DFT results

An O atom (bonded to 1 In and 3 Ga; to 1 In and 2 Ga without the defect; 2.65 Å from the defect) at an O vacancy (charge 0; the missing O was bonded to 1 Ga and 2 Zn; nearest metals Ga at 1.5 Å, Zn at 1.7 Å, Zn at 1.9 Å, Ga at 2.7 Å and Ga at 2.7 Å) in a-InGaZnO<sub>4</sub> (cooling rate 270 K/ps) was studied in r2SCAN meta-GGA (remark: not checked against measurements; a learned potential made the glass; includes a lasting rearrangement of the glass; with the core hole its sign may differ), where its initial-state contribution to the O 1s binding energy shift from the average over O atoms in the defect-free film equals -0.38 eV and its initial-state O 1s core-level binding energy shift relative to the same atom in the defect-free structure equals 0.03 eV.